DFT results

| Compound | Symmetry | Theory | Remark | Electron effective mass [electron masses] |
|---|---|---|---|---|
| AsGaSiTe | No. 156 | HSE06+D3(BJ) | - | 0.30 |
| H4CuO2Br2 | C2/m | AM05+U+SOC | not the ground state; doubtful | 1.56 |
| BiO6Pb2Y | No. 12 | r²SCAN+rVV10 | - | 0.52 |
| BeMg3Se4 | No. 121 | TASK | - | 0.40 |
| Ag2AlGaSe2Te2 | No. 5 | DFT (PBEsol) | - | 0.08 |
| LaInF6 | Fm-3m | r2SCAN meta-GGA | - | 0.78 |
| BrCl3CsI2RbSn | No. 5 | DFT (PBEsol) | - | 0.46 |
| Se4SnSr3 | No. 221 | r2SCAN meta-GGA | - | 0.13 |
| CdHgZn2Te4 | P-42m | HSE06 hybrid DFT | - | 0.09 |
| GaInS2 | No. 46 | OFR2 | - | 0.25 |
| BeHgS2 | No. 8 | r2SCAN meta-GGA | - | 0.22 |
| AuO2Y | No. 166 | EV93 | - | 0.45 |
| InO8Rh2ScZn2 | No. 12 | r²SCAN+rVV10 | - | 0.54 |
| Ag2Cl6CsY | No. 148 | r²SCAN+SOC | - | 0.52 |
| NaRbS2Zn | No. 15 | r2SCAN meta-GGA | - | 0.28 |
| RaSSrTe | No. 160 | rSCAN | - | 0.42 |
| Au2Ba5O8 | No. 139 | DFT (PBEsol) | - | 0.54 |
| AgLiO6Ta2 | No. 146 | vdW-DF-cx | - | 0.86 |
| MgSe2Te2Zn3 | No. 8 | DFT-LDA | - | 0.12 |
| AsBGaN | No. 187 | DFT-LDA | doubtful: the gap is so narrow that the bands may be inverted | 0.10 |
| Ca2Cd3ZnO6 | C2 | vdW-DF2 | - | 0.31 |
| As4Mg5Sr | No. 164 | DFT (PBEsol) | - | 0.37 |
| RbIrSe2 | R-3m | HSE06 hybrid DFT | - | 0.30 |
| Al3As2GaSb2 | No. 156 | HISS+SOC | - | 0.10 |
| N2O2Pt | No. 166 | r²SCAN+D3(BJ) | - | 2.76 |
| Ca2O3Zn | No. 12 | r2SCAN meta-GGA | - | 0.36 |
| AlAs7Ga5In | No. 160 | HSE06 hybrid DFT | - | 0.06 |
| F6LiTiTl | No. 149 | r²SCAN+rVV10 | doubtful | 9.30 |
| Na2LaBiTe4 | P2/m | r2SCAN meta-GGA | - | 0.26 |
| Cs5AuO2Te | P4/mmm | DFT (PBEsol) | doubtful | 0.56 |
| Ba2BrClO2Zn | No. 107 | r²SCAN+D3(BJ)-ATM | - | 0.39 |
| CsRbK2S2 | P4mm | DFT (PBEsol) | - | 0.31 |